DFT results

| Compound | Symmetry | Method | Lowest optical phonon at the zone centre (negative if imaginary) [cm⁻¹] |
|---|---|---|---|
| WCrSi₄ | Cmmm | PBE | 179.9 |
| Sr₂F₃Cl | R3m | PBE | 65.38 |
| In3Al2P2As3 | Cm | SevenNet-l3i5 (machine-learned potential) | 60.71 |
| ordered Mg₀.₅Cd₀.₅Cl₂ | C2/m | MACE-MPA-0+D3(BJ) (machine-learned potential) | 69.84 |
| ordered In₀.₈Al₀.₂Sb | Cm | SevenNet-l3i5 (machine-learned potential) | 32.10 |
| CdHg4Te5 | R3m | Stillinger-Weber (force field) | 22.50 |
| GaVGe₂ | P3m1 | PET-OMat-S (machine-learned potential) | 24.73 |
| CrZrN₂ | P4/mmm | PBEsol | 158.7 |
| TiTaGe2Si2 | C2 | PET-OMAD-S (machine-learned potential) | 119.1 |
| ordered PtGe₀.₅Si₀.₅ | Pmc2₁ | PET-OMat-S (machine-learned potential) | -32.28 |
| CrFeSb2 | P-3m1 | PET-OMat-S (machine-learned potential) | 134.7 |
| WSiC₂ | P6₃mc | PBEsol | 48.98 |
| TaNbC | P3m1 | PBEsol | 149.8 |
| PbSnSTe | R3m | PET-MAD-S 1.6 (machine-learned potential) | -26.66 |
| GaAl₄AsSb₄ | P1 | PET-OMat-S+D3(BJ) (machine-learned potential) | 48.83 |
| ZnSiCS | R3m | PET-OMat-S (machine-learned potential) | 137.3 |